DFT results

We ran HSE06 on a C dangling bond (backed by three Si, a C adatom over a second-layer C) with added F near the interface of SiO2 on the polar faces of 4H-SiC (0.4 Å into the amorphous SiO2 from interface 1, the Si face (0001) of 4H-SiC against SiO2) (remark: one site in one model; the site was built around H, so may be tight; a lower structure may be missing; not checked against measurements) and found that its binding energy (positive if bound) relative to interstitial F 7.3 Å into the 4H-SiC (Fermi level at the VBM of 4H-SiC) is 2.05 eV, its binding energy (positive if bound) relative to interstitial F 7.3 Å into the 4H-SiC (Fermi level at mid-gap of 4H-SiC) is 4.24 eV and its binding energy (positive if bound) relative to interstitial F 7.3 Å into the 4H-SiC (Fermi level at the CBM of 4H-SiC) is 3.59 eV.